## α-As2Te3 (C2/m), Er_As defect, Wyckoff position 4i, 6-fold coordinated by Te, average bond length 2.87 Å
hybrid DFT (HSE06) results
remark: this charge state isn't settled
r_min(Er–Te), charge state q = 0: 2.99 Å
Er dopant offset from the lattice site at q = 0: 0.15 Å

## Mg3CdTe4 (P-43m), Er on Cd's site, an ordered alloy
DD-RSH-CAM results
r_min(Er–Te), charge state q = 0: 2.94 Å
Er dopant offset from the lattice site at q = 0: 0.47 Å
r_min(Er–Te), charge state q = -1: 2.95 Å
Er dopant offset from the lattice site at q = -1: 0.49 Å

## ZnTe, Er_Zn defect
DD-RSH-CAM results
r_min(Er–Te), charge state q = -1: 2.85 Å
Er dopant offset from the lattice site at q = -1: 0.34 Å